{"formula": "amorphous-phase InGaZnO4", "case": "Zn atom (bonded to 4 O; 2.31 Å from the defect) at interstitial H (charge -1; as a hydroxyl; nearest metals Zn at 2.3 Å, Ga at 2.3 Å, Ga at 2.5 Å, Ga at 2.6 Å and Zn at 2.9 Å)", "xc": "LAK on r²SCAN geometries", "remark": "such values missed their lab check; a learned potential made the glass; it may ionize in a larger cell; metals trap two of the electrons, and in HSE06 such forms are almost never as stable as charge +1", "⁶⁷Zn quadrupole coupling C_Q (eQV_zz/h) [MHz]": -15.7}